formula & system & functional & remark & change in adsorption energy relative to the clean surface (positive = weaker binding) [eV] \\
\hline
NH2* on Ru(0001) with C5H5 preadsorbed at 1.3 nm⁻² & cell cross-section 1.59 nm^2 & rev-vdW-DF2 & this method missed its lab check on clean surfaces; the clean surface's cell may differ in width & 0.05 \\
Mo(N(CH3)2)4 adsorbed on Mo(110) precovered with 1.7 N(CH3)2 per nm² & cell cross-section 1.75 nm^2 & RPBE//rev-vdW-DF2 & the same calculation in rev-vdW-DF2 missed its lab check on clean surfaces; an adsorbed state may be short-lived & 0.70 \\